{"compound": "ordered In1.5Al0.5O3", "space_group": "R3, rhombohedral", "method": "PBE+D3(BJ)", "electron effective mass m* [m0]": 0.21}
{"compound": "La3AlO6", "space_group": "Cmc21", "method": "RPBE", "remark": "doubtful", "electron effective mass m* [m0]": 1.93}
{"compound": "InAlGa2O6", "space_group": "R3", "method": "SCAN", "electron effective mass m* [m0]": 0.26}
{"compound": "Mg2SiGeO6", "space_group": "Cm, monoclinic", "method": "PBEsol", "electron effective mass m* [m0]": 0.37}
{"compound": "FeOCl-type zirconium nitride bromide", "method": "PBE+D3(BJ)", "remark": "doubtful", "electron effective mass m* [m0]": 0.47}
{"compound": "ordered In0.25Al0.75P", "space_group": "Cm, monoclinic", "method": "PBEsol", "electron effective mass m* [m0]": 0.39}
{"compound": "V2ZrO6H2", "space_group": "P-3m1, trigonal", "method": "PBEsol", "electron effective mass m* [m0]": 1.46}
{"compound": "SnGeSi6O16", "space_group": "C2, monoclinic", "method": "PBEsol", "electron effective mass m* [m0]": 0.86}
{"compound": "Ga2AlIn2As5", "space_group": "P1, triclinic", "method": "PBEsol", "electron effective mass m* [m0]": 0.02}
{"compound": "FeAs4", "space_group": "C2/c, monoclinic", "method": "r2SCAN", "electron effective mass m* [m0]": 0.49}
{"compound": "α-quartz SiO2", "space_group": "P3221", "method": "LDA", "electron effective mass m* [m0]": 0.49, "measured": "SiO2 (amorphous): electron mass 0.5 m_e (film, tunnelling effective mass, thermally grown thin oxide, Fowler-Nordheim tunnelling)"}
{"compound": "ordered WS0.5Se1.5", "space_group": "C2/m, monoclinic", "system": "free-standing 2D crystal, 1-layer", "method": "PBE+D3(BJ)", "remark": "doubtful", "electron effective mass m* [m0]": 0.48}